Calculations on the reaction Ru(PhEt)(chd)(g) → Ru(s) + 5/6 cyclo[C(CHCH2)CHCHCHCHCH](g) + C6H6(g) + 4/3 CH4(g) (PhEt: ethylbenzene, chd: 1,3-cyclohexadiene) with RPBE//rev-vdW-DF2 (remark: this method missed its lab check, putting depositions too far uphill) yield a ZPE-uncorrected reaction energy (electronic energies only) of -1.69 eV, a reaction free energy ΔG(T = 200 °C, p_i = 1 bar for each gas) of -3.50 eV, a reaction free energy ΔG(T = 300 °C, p_i = 1 bar for each gas) of -3.85 eV and a reaction free energy ΔG(T = 400 °C, p_i = 1 bar for each gas) of -4.19 eV. Calculations on the reaction Ni(EtCp)2(g) + 6 SiH2Cl2(g) → NiSi2(s) + 2 cyclo[C(CCH2)CHCHCHCH](g) + 4 SiHCl3(g) + 7 H2(g) with optB88-vdW//rev-vdW-DF2 (remark: this method missed its lab check, putting depositions too far uphill) yield a ZPE-uncorrected reaction energy (electronic energies only) of 3.89 eV, a reaction free energy ΔG(T = 200 °C, p_i = 1 bar for each gas) of -0.36 eV, a reaction free energy ΔG(T = 300 °C, p_i = 1 bar for each gas) of -1.06 eV and a reaction free energy ΔG(T = 400 °C, p_i = 1 bar for each gas) of -1.77 eV. Calculations on the reaction NbCp(CO)4(g) + 2 SiHCl3(g) + 17/6 H2(g) → NbSi2(s) + 5/3 CH3CCH(g) + 4 CO(g) + 6 HCl(g) with r2SCAN+rVV10//rev-vdW-DF2 (remark: this method missed its lab check, putting depositions too far uphill) yield a ZPE-uncorrected reaction energy (electronic energies only) of 9.42 eV, a reaction free energy ΔG(T = 200 °C, p_i = 1 bar for each gas) of 4.94 eV, a reaction free energy ΔG(T = 300 °C, p_i = 1 bar for each gas) of 4.06 eV and a reaction free energy ΔG(T = 400 °C, p_i = 1 bar for each gas) of 3.18 eV. Calculations on the reaction Rh(acac)(CO)2(g) + 27/4 O2(g) → Rh(s) + 7 CO2(g) + 7/2 H2O(g) (acac: acetylacetonate) with r2SCAN+rVV10//rev-vdW-DF2 (remark: this method missed its lab check, putting depositions too far uphill) yield a ZPE-uncorrected reaction energy (electronic energies only) of -28.24 eV, a reaction free energy ΔG(T = 200 °C, p_i = 1 bar for each gas) of -29.60 eV, a reaction free energy ΔG(T = 300 °C, p_i = 1 bar for each gas) of -29.90 eV and a reaction free energy ΔG(T = 400 °C, p_i = 1 bar for each gas) of -30.21 eV. Calculations on the reaction Mo(N(CH3)2)4(g) + 8/7 HCHO(g) → Mo(s) + 24/7 HN(CH3)2(g) + 4/7 HCN(g) + 8/7 CO(g) + 4/7 CH3(g) with rev-vdW-DF2 (remark: this method missed its lab check, putting depositions too far uphill) yield a ZPE-uncorrected reaction energy (electronic energies only) of 1.00 eV, a reaction free energy ΔG(T = 200 °C, p_i = 1 bar for each gas) of -1.76 eV, a reaction free energy ΔG(T = 300 °C, p_i = 1 bar for each gas) of -2.30 eV and a reaction free energy ΔG(T = 400 °C, p_i = 1 bar for each gas) of -2.84 eV. With optB88-vdW//rev-vdW-DF2, we obtain for the reaction 3 RhF6(g) + 17/2 SiH4(g) → Rh3Si4(s) + 9/2 SiF4(g) + 17 H2(g) (remark: this method missed its lab check, putting depositions too far uphill) a ZPE-uncorrected reaction energy (electronic energies only) of -49.95 eV, a reaction free energy ΔG(T = 200 °C, p_i = 1 bar for each gas) of -55.19 eV, a reaction free energy ΔG(T = 300 °C, p_i = 1 bar for each gas) of -56.19 eV and a reaction free energy ΔG(T = 400 °C, p_i = 1 bar for each gas) of -57.22 eV. With r2SCAN+rVV10//rev-vdW-DF2, we obtain for the reaction Ir(acac)3(g) + Al(C2H5)3(g) → IrAl(s) + 3 CH2CCHCCH(g) + 3 C2H4(g) + 6 H2O(g) (acac: acetylacetonate) (remark: this method missed its lab check, putting depositions too far uphill) a ZPE-uncorrected reaction energy (electronic energies only) of 12.62 eV, a reaction free energy ΔG(T = 200 °C, p_i = 1 bar for each gas) of 3.94 eV, a reaction free energy ΔG(T = 300 °C, p_i = 1 bar for each gas) of 2.31 eV and a reaction free energy ΔG(T = 400 °C, p_i = 1 bar for each gas) of 0.69 eV. With r2SCAN+rVV10//rev-vdW-DF2, we obtain for the reaction Co(acac)3(g) + 2 SiHCl3(g) + 13/2 H2(g) → CoSi2(s) + 2 CH2CO(g) + 5 C2H4(g) + CO(g) + 6 HCl(g) + 3 H2O(g) (acac: acetylacetonate) (remark: this method missed its lab check, putting depositions too far uphill) a ZPE-uncorrected reaction energy (electronic energies only) of 10.49 eV, a reaction free energy ΔG(T = 200 °C, p_i = 1 bar for each gas) of 4.18 eV, a reaction free energy ΔG(T = 300 °C, p_i = 1 bar for each gas) of 2.86 eV and a reaction free energy ΔG(T = 400 °C, p_i = 1 bar for each gas) of 1.57 eV. With optB88-vdW//rev-vdW-DF2, we obtain for the reaction Ir(C2H4)2Cp(g) + 41/4 O2(g) → Ir(s) + 9 CO2(g) + 4 H2(g) + 5/2 H2O(g) (remark: this method missed its lab check, putting depositions too far uphill) a ZPE-uncorrected reaction energy (electronic energies only) of -42.80 eV, a reaction free energy ΔG(T = 200 °C, p_i = 1 bar for each gas) of -45.41 eV, a reaction free energy ΔG(T = 300 °C, p_i = 1 bar for each gas) of -45.87 eV and a reaction free energy ΔG(T = 400 °C, p_i = 1 bar for each gas) of -46.34 eV. With rev-vdW-DF2, we obtain for the reaction Cu(hfac)(vtms)(g) + 3 Al(CH3)3(g) → CuAl2(s) + Al(hfac)(CH3)2(g) + vtms(g) + 7/3 CH3CCH(g) + 35/6 H2(g) (hfac: hexafluoroacetylacetonate, vtms: vinyltrimethylsilane, SiC5H12) (remark: this method missed its lab check, putting depositions too far uphill) a ZPE-uncorrected reaction energy (electronic energies only) of 4.14 eV, a reaction free energy ΔG(T = 200 °C, p_i = 1 bar for each gas) of -0.01 eV, a reaction free energy ΔG(T = 300 °C, p_i = 1 bar for each gas) of -0.67 eV and a reaction free energy ΔG(T = 400 °C, p_i = 1 bar for each gas) of -1.34 eV. With r2SCAN+rVV10//rev-vdW-DF2, we obtain for the reaction Ru(chd)(CO)3(g) + 6 Al(CH3)3(g) → RuAl6(s) + chd(g) + 3 CO(g) + 18 CH3(g) (chd: 1,3-cyclohexadiene) (remark: this method missed its lab check, putting depositions too far uphill) a ZPE-uncorrected reaction energy (electronic energies only) of 29.79 eV, a reaction free energy ΔG(T = 200 °C, p_i = 1 bar for each gas) of 18.57 eV, a reaction free energy ΔG(T = 300 °C, p_i = 1 bar for each gas) of 16.58 eV and a reaction free energy ΔG(T = 400 °C, p_i = 1 bar for each gas) of 14.62 eV. Calculations on the reaction Ti(N(CH3)2)2Cl2(g) + 4 Al(CH3)2Cl(g) + 3/2 H2(g) → TiAl(s) + 3 Al(CH3)Cl2(g) + 2 CH3NCH2(g) + 5 CH4(g) with optB88-vdW//rev-vdW-DF2 (remark: this method missed its lab check, putting depositions too far uphill) yield a ZPE-uncorrected reaction energy (electronic energies only) of 0.47 eV, a reaction free energy ΔG(T = 200 °C, p_i = 1 bar for each gas) of -1.19 eV, a reaction free energy ΔG(T = 300 °C, p_i = 1 bar for each gas) of -1.54 eV and a reaction free energy ΔG(T = 400 °C, p_i = 1 bar for each gas) of -1.88 eV. With rev-vdW-DF2, we obtain for the reaction Ti(N(CH3)2)4(g) + 7 AlH3(N(CH3)3)(g) → Al3Ti(s) + 4 AlH2(N(CH3)2)(g) + 7 N(CH3)3(g) + 13/2 H2(g) (remark: this method missed its lab check, putting depositions too far uphill) a ZPE-uncorrected reaction energy (electronic energies only) of 2.21 eV, a reaction free energy ΔG(T = 200 °C, p_i = 1 bar for each gas) of -4.01 eV, a reaction free energy ΔG(T = 300 °C, p_i = 1 bar for each gas) of -5.20 eV and a reaction free energy ΔG(T = 400 °C, p_i = 1 bar for each gas) of -6.39 eV. Calculations on the reaction Sc(acac)3(g) + 3 [AlH(CH3)2]2(g) → Al3Sc(s) + 3 Al(acac)(CH3)2(g) + 6 CH4(g) (acac: acetylacetonate) with RPBE//rev-vdW-DF2 (remark: this method missed its lab check, putting depositions too far uphill) yield a ZPE-uncorrected reaction energy (electronic energies only) of -4.24 eV, a reaction free energy ΔG(T = 200 °C, p_i = 1 bar for each gas) of -6.46 eV, a reaction free energy ΔG(T = 300 °C, p_i = 1 bar for each gas) of -6.98 eV and a reaction free energy ΔG(T = 400 °C, p_i = 1 bar for each gas) of -7.49 eV. With RPBE//rev-vdW-DF2, we obtain for the reaction MoH2Cp2(g) + 7 SiHCl3(g) → MoSi2(s) + 5 SiCl4(g) + 5 C2H2(g) + 4 H2(g) + HCl(g) (remark: this method missed its lab check, putting depositions too far uphill) a ZPE-uncorrected reaction energy (electronic energies only) of 9.40 eV, a reaction free energy ΔG(T = 200 °C, p_i = 1 bar for each gas) of 4.31 eV, a reaction free energy ΔG(T = 300 °C, p_i = 1 bar for each gas) of 3.38 eV and a reaction free energy ΔG(T = 400 °C, p_i = 1 bar for each gas) of 2.44 eV. With rev-vdW-DF2, we obtain for the reaction WF6(g) + 3/2 SiH2Cl2(g) → W(s) + 3/2 SiF4(g) + 3 HCl(g) (remark: this method missed its lab check, putting depositions too far uphill) a ZPE-uncorrected reaction energy (electronic energies only) of -2.58 eV, a reaction free energy ΔG(T = 200 °C, p_i = 1 bar for each gas) of -3.75 eV, a reaction free energy ΔG(T = 300 °C, p_i = 1 bar for each gas) of -3.98 eV and a reaction free energy ΔG(T = 400 °C, p_i = 1 bar for each gas) of -4.22 eV.